Computed values

When C₁₂H₁₄Br₂N₂PdS (#2) is calculated with r²SCAN+rVV10, the electron effective mass for density of states calculations is 2.6 m0, the 300 K effective density of conduction-band states NC is 1.1e+20 per cm³, the splitting between the lowest and second-lowest conduction bands is 0.02 eV, the effective hole mass is 32 m0, the effective hole mass for density of states calculations is 14 m0 and the effective density of states in the valence band at room temperature is 1.4e+21 per cm³.
We ran r²SCAN on schafarzikite-type ZnSb₂O₄ and found that its electron effective mass for density of states calculations is 4.0 m0, its 300 K effective density of conduction-band states NC is 2e+20 per cm³, its splitting between the lowest and second-lowest conduction bands is 0.00 eV, its effective hole mass is 2.1 m0, its effective hole mass for density of states calculations is 5.8 m0 and its effective density of states in the valence band at room temperature is 3.5e+20 per cm³.
When C₄H₁₂BrP (#186) is calculated with r²SCAN+rVV10, the electron effective mass for density of states calculations is 0.55 m0, the 300 K effective density of conduction-band states NC is 1e+19 per cm³, the splitting between the lowest and second-lowest conduction bands is 0.58 eV, the effective hole mass is 21 m0, the effective hole mass for density of states calculations is 26 m0 and the effective density of states in the valence band at room temperature is 3.3e+21 per cm³.
We ran r²SCAN+rVV10 on C₁₃H₉Cl₂N₅O₂S (#2) and found that its electron effective mass for density of states calculations is 6.5 m0, its 300 K effective density of conduction-band states NC is 4.2e+20 per cm³, its splitting between the lowest and second-lowest conduction bands is 0.01 eV, its effective hole mass is 3.3 m0, its effective hole mass for density of states calculations is 3.6 m0 and its effective density of states in the valence band at room temperature is 1.7e+20 per cm³.
When Cu₂InAlSe₃S (#1) is calculated with r²SCAN, the electron effective mass for density of states calculations is 0.13 m0, the 300 K effective density of conduction-band states NC is 1.2e+18 per cm³, the splitting between the lowest and second-lowest conduction bands is 1.40 eV, the effective hole mass is 1.0 m0, the effective hole mass for density of states calculations is 1.7 m0 and the effective density of states in the valence band at room temperature is 5.4e+19 per cm³.
We ran r²SCAN+U on Ba5SrLa2Fe4O15 (Cc) and found that its electron effective mass for density of states calculations is 5.3 m0, its 300 K effective density of conduction-band states NC is 3.1e+20 per cm³, its energy distance to the next-lowest conduction band with the same spin orientation is 0.00 eV, its absolute energy difference between the majority- and minority-spin conduction band edges is 0.12 eV, its effective hole mass is 15 m0 and its effective hole mass for density of states calculations is 5.3 m0.
We ran r²SCAN+rVV10 on LiAgBr2 (P-4m2) and found that its electron effective mass for density of states calculations is 0.33 m0, its 300 K effective density of conduction-band states NC is 4.8e+18 per cm³, its splitting between the lowest and second-lowest conduction bands is 2.27 eV, its effective hole mass is 2.0 m0, its effective hole mass for density of states calculations is 3.1 m0 and its effective density of states in the valence band at room temperature is 1.4e+20 per cm³.
We ran r²SCAN+rVV10 on Na₃Tb₂YTe₆ (#12) and found that its electron effective mass for density of states calculations is 1.2 m0, its 300 K effective density of conduction-band states NC is 3.5e+19 per cm³, its splitting between the lowest and second-lowest conduction bands is 0.33 eV, its effective hole mass is 0.52 m0, its effective hole mass for density of states calculations is 1.0 m0 and its effective density of states in the valence band at room temperature is 2.7e+19 per cm³.
When RbVI₃ (#185) is calculated with r²SCAN+U+rVV10, the electron effective mass for density of states calculations is 13 m0, the 300 K effective density of conduction-band states NC is 1.2e+21 per cm³, the energy distance to the next-lowest conduction band with the same spin orientation is 0.00 eV, the effective hole mass is 5.5 m0, the effective hole mass for density of states calculations is 3.9 m0 and the effective density of states in the valence band at room temperature is 2e+20 per cm³.
We ran r²SCAN+rVV10 on K2CaYbSb2 (P-4m2) and found that its electron effective mass for density of states calculations is 1.1 m0, its 300 K effective density of conduction-band states NC is 2.8e+19 per cm³, its splitting between the lowest and second-lowest conduction bands is 0.00 eV and its E(VB) − E(VB−1) is 0.00 eV.
We ran r²SCAN on Ag₃Fe(CN)₆ (#162) and found that its electron effective mass for density of states calculations is 1.8 m0, its 300 K effective density of conduction-band states NC is 6.1e+19 per cm³, its energy distance to the next-lowest conduction band with the same spin orientation is 3.17 eV, its absolute energy difference between the majority- and minority-spin conduction band edges is 2.93 eV, its effective hole mass is 5.4 m0 and its effective hole mass for density of states calculations is 4.8 m0.
We ran r²SCAN+U+rVV10 on ZrVI₆ (#162) and found that its electron effective mass for density of states calculations is 3.9 m0, its 300 K effective density of conduction-band states NC is 2e+20 per cm³, its energy distance to the next-lowest conduction band with the same spin orientation is 0.15 eV, its effective hole mass is 7.3 m0, its effective hole mass for density of states calculations is 13 m0 and its effective density of states in the valence band at room temperature is 1.2e+21 per cm³.
We ran r²SCAN on NaZn(BH₄)₃ (#14) and found that its electron effective mass for density of states calculations is 3.3 m0, its 300 K effective density of conduction-band states NC is 1.5e+20 per cm³, its splitting between the lowest and second-lowest conduction bands is 0.00 eV, its effective hole mass is 4.6 m0, its effective hole mass for density of states calculations is 7.4 m0 and its effective density of states in the valence band at room temperature is 5e+20 per cm³.
When Cs₂ZnGeS₄ (#70) is calculated with r²SCAN+rVV10, the electron effective mass for density of states calculations is 0.57 m0, the 300 K effective density of conduction-band states NC is 1.1e+19 per cm³, the splitting between the lowest and second-lowest conduction bands is 0.58 eV, the effective hole mass is 3.5 m0, the effective hole mass for density of states calculations is 9.1 m0 and the effective density of states in the valence band at room temperature is 6.8e+20 per cm³.
We ran r²SCAN+rVV10 on C14H10N4O6 (P21/c) and found that its electron effective mass for density of states calculations is 6.3 m0, its 300 K effective density of conduction-band states NC is 4e+20 per cm³, its splitting between the lowest and second-lowest conduction bands is 0.00 eV, its effective hole mass is 9.2 m0, its effective hole mass for density of states calculations is 9.0 m0 and its effective density of states in the valence band at room temperature is 6.7e+20 per cm³.
We ran r²SCAN on Tl2ZrW3O12 (R-3m) and found that its electron effective mass for density of states calculations is 5.9 m0, its 300 K effective density of conduction-band states NC is 3.6e+20 per cm³, its splitting between the lowest and second-lowest conduction bands is 0.00 eV, its effective hole mass is 2.7 m0, its effective hole mass for density of states calculations is 11 m0 and its effective density of states in the valence band at room temperature is 8.6e+20 per cm³.
When NaAgZnCl4 (Imma) is calculated with r²SCAN, the electron effective mass for density of states calculations is 0.36 m0, the 300 K effective density of conduction-band states NC is 5.4e+18 per cm³, the splitting between the lowest and second-lowest conduction bands is 0.99 eV, the effective hole mass is 2.5 m0, the effective hole mass for density of states calculations is 3.7 m0 and the effective density of states in the valence band at room temperature is 1.8e+20 per cm³.
We ran r²SCAN on Sr6Au(CN2)2N3 (P21212) and found that its electron effective mass for density of states calculations is 1.2 m0, its 300 K effective density of conduction-band states NC is 3.3e+19 per cm³, its splitting between the lowest and second-lowest conduction bands is 0.00 eV, its effective hole mass is 8.6 m0, its effective hole mass for density of states calculations is 10 m0 and its effective density of states in the valence band at room temperature is 8.1e+20 per cm³.
We ran r²SCAN on SrTe₃O₈ (#84) and found that its electron effective mass for density of states calculations is 1.4 m0, its 300 K effective density of conduction-band states NC is 4.2e+19 per cm³, its splitting between the lowest and second-lowest conduction bands is 0.06 eV, its effective hole mass is 1.1 m0, its effective hole mass for density of states calculations is 3.1 m0 and its effective density of states in the valence band at room temperature is 1.4e+20 per cm³.
When orthorhombic NaNH₂ is calculated with r²SCAN, the electron effective mass for density of states calculations is 0.47 m0, the 300 K effective density of conduction-band states NC is 8e+18 per cm³, the splitting between the lowest and second-lowest conduction bands is 3.15 eV, the effective hole mass is 2.5 m0, the effective hole mass for density of states calculations is 5.6 m0 and the effective density of states in the valence band at room temperature is 3.3e+20 per cm³.
When Li2Ba2CeS5 (C2/m) is calculated with r²SCAN, the electron effective mass for density of states calculations is 28 m0, the 300 K effective density of conduction-band states NC is 3.8e+21 per cm³, the splitting between the lowest and second-lowest conduction bands is 0.00 eV, the effective hole mass is 2.6 m0, the effective hole mass for density of states calculations is 3.9 m0 and the effective density of states in the valence band at room temperature is 2e+20 per cm³.
We ran r²SCAN+rVV10 on Pb₂PoI₂ (#166) and found that its electron effective mass for density of states calculations is 0.33 m0, its 300 K effective density of conduction-band states NC is 4.8e+18 per cm³, its splitting between the lowest and second-lowest conduction bands is 0.77 eV, its effective hole mass is 0.67 m0, its effective hole mass for density of states calculations is 0.65 m0 and its effective density of states in the valence band at room temperature is 1.3e+19 per cm³.
We ran r²SCAN on α-Sr3(PO4)2 (R-3m) and found that its electron effective mass for density of states calculations is 0.48 m0, its 300 K effective density of conduction-band states NC is 8.2e+18 per cm³, its splitting between the lowest and second-lowest conduction bands is 0.41 eV, its effective hole mass is 3.0 m0, its effective hole mass for density of states calculations is 5.4 m0 and its effective density of states in the valence band at room temperature is 3.1e+20 per cm³.
When SrCa₃Mn₂O₈ (#99) is calculated with r²SCAN+U, the electron effective mass for density of states calculations is 1.3 m0, the 300 K effective density of conduction-band states NC is 3.8e+19 per cm³, the energy distance to the next-lowest conduction band with the same spin orientation is 0.01 eV, the effective hole mass is 1.8 m0, the effective hole mass for density of states calculations is 3.3 m0 and the effective density of states in the valence band at room temperature is 1.5e+20 per cm³.
We ran r²SCAN+rVV10 on Na₂WS₄ (#121) and found that its electron effective mass for density of states calculations is 0.77 m0, its 300 K effective density of conduction-band states NC is 1.7e+19 per cm³, its splitting between the lowest and second-lowest conduction bands is 0.27 eV, its effective hole mass is 1.1 m0, its effective hole mass for density of states calculations is 1.7 m0 and its effective density of states in the valence band at room temperature is 5.4e+19 per cm³.
When LiAgUCl₆ (#163) is calculated with r²SCAN+U, the electron effective mass for density of states calculations is 14 m0, the 300 K effective density of conduction-band states NC is 1.3e+21 per cm³, the energy distance to the next-lowest conduction band with the same spin orientation is 0.00 eV, the absolute energy difference between the majority- and minority-spin conduction band edges is 0.94 eV, the effective hole mass is 5.7 m0 and the effective hole mass for density of states calculations is 6.4 m0.
We ran r²SCAN on Cs₂ThO₃ (#12) and found that its electron effective mass for density of states calculations is 1.5 m0, its 300 K effective density of conduction-band states NC is 4.4e+19 per cm³, its splitting between the lowest and second-lowest conduction bands is 0.61 eV, its effective hole mass is 2.6 m0, its effective hole mass for density of states calculations is 5.5 m0 and its effective density of states in the valence band at room temperature is 3.3e+20 per cm³.
When NdErSe3 (Cmcm) is calculated with r²SCAN+rVV10, the electron effective mass for density of states calculations is 0.60 m0, the 300 K effective density of conduction-band states NC is 1.2e+19 per cm³, the splitting between the lowest and second-lowest conduction bands is 0.71 eV, the effective hole mass is 0.60 m0, the effective hole mass for density of states calculations is 0.70 m0 and the effective density of states in the valence band at room temperature is 1.5e+19 per cm³.
We ran r²SCAN on Rb₄CdF₆ (#167) and found that its electron effective mass for density of states calculations is 0.52 m0, its 300 K effective density of conduction-band states NC is 9.4e+18 per cm³, its splitting between the lowest and second-lowest conduction bands is 1.65 eV, its effective hole mass is 26 m0, its effective hole mass for density of states calculations is 24 m0 and its effective density of states in the valence band at room temperature is 2.9e+21 per cm³.
We ran r²SCAN on CuSeO₄ (#62) and found that its electron effective mass for density of states calculations is 18 m0, its 300 K effective density of conduction-band states NC is 1.9e+21 per cm³, its energy distance to the next-lowest conduction band with the same spin orientation is 0.00 eV, its effective hole mass is 6.6 m0, its effective hole mass for density of states calculations is 8.7 m0 and its effective density of states in the valence band at room temperature is 6.4e+20 per cm³.
We ran r²SCAN+rVV10 on K₃TaPo₄ (#217) and found that its electron effective mass for density of states calculations is 1.5 m0, its 300 K effective density of conduction-band states NC is 4.5e+19 per cm³, its splitting between the lowest and second-lowest conduction bands is 0.00 eV, its effective hole mass is 0.68 m0, its effective hole mass for density of states calculations is 1.4 m0 and its effective density of states in the valence band at room temperature is 4.2e+19 per cm³.
We ran r²SCAN+U+rVV10 on Fr₂Mn₃Cl₈ (#12) and found that its electron effective mass for density of states calculations is 0.45 m0, its 300 K effective density of conduction-band states NC is 7.7e+18 per cm³, its energy distance to the next-lowest conduction band with the same spin orientation is 0.45 eV, its effective hole mass is 18 m0, its effective hole mass for density of states calculations is 8.8 m0 and its effective density of states in the valence band at room temperature is 6.5e+20 per cm³.